First-principles data

We ran r2SCAN on migration of Al atoms through the bulk molybdenum lattice (remark: this method missed its lab check) and found that its E_m(Al_Mo–V_Mo) is 1.48 eV.